DFT results

Task: estimate the ωB97X-D3(BJ) result for the pre-reaction complex of the gas-phase ligand exchange TaH3Br2 + SiH4 → TaH4Br + SiH3Br (singlet spin state).
Answer: Si-Br distance (bond that the reaction forms) 3.44 Å and Si-Br Mayer bond order (bond that the reaction forms) 0.04

Q: What does ωB97X-D3(BJ) give for the first-order saddle point on the gas-phase protolysis pathway from SiBr2I2 + HI to SiBrI3 + HBr (singlet reaction channel)?
A: The Si-Br distance (breaking bond) is 2.47 Å, the Si-Br Mayer bond order (breaking bond) is 0.70, the H-I distance (breaking bond) is 2.07 Å, the H-I Mayer bond order (breaking bond) is 0.31, the Si-I distance (forming bond) is 2.72 Å and the Si-I Mayer bond order (forming bond) is 0.72.

Q: What does ωB97X-D3(BJ) give for the transition state of the gas-phase protolysis SiBr2Cl2 + HCl → SiBrCl3 + HBr (singlet path)?
A: The Si-Br distance (breaking bond) is 2.50 Å, the Si-Br Mayer bond order (breaking bond) is 0.74, the H-Cl distance (breaking bond) is 1.41 Å, the H-Cl Mayer bond order (breaking bond) is 0.65, the Si-Cl distance (forming bond) is 2.33 Å and the Si-Cl Mayer bond order (forming bond) is 0.69.

Q: What does ωB97X-D3(BJ) give for the transition state of the gas-phase protolysis SiBrI3 + HI → SiI4 + HBr (singlet path)?
A: The Si-Br distance (breaking bond) is 2.48 Å, the Si-Br Mayer bond order (breaking bond) is 0.69, the H-I distance (breaking bond) is 2.07 Å, the H-I Mayer bond order (breaking bond) is 0.31, the Si-I distance (forming bond) is 2.73 Å and the Si-I Mayer bond order (forming bond) is 0.72.